| compound | case | theory | d_Cu-H [Å] | minimum Cu–Cu bond length [Å] | maximum bond distance r_max(Cu–Cu) [Å] | d(Cu–B_ads) [Å] |
|---|---|---|---|---|---|---|
| clean Cu(111) surface | surface Cu atom (bonded to H and 9 Cu, and to B of the adsorbate; 0.1 Å above the adsorbate-free surface's top heavy atom; one of 3 alike) beside intact adsorbed BH3, surface concentration Γ = 1.14 nm⁻² | r2SCAN+rVV10 | 1.86 | 2.50 | 2.59 | 2.11 |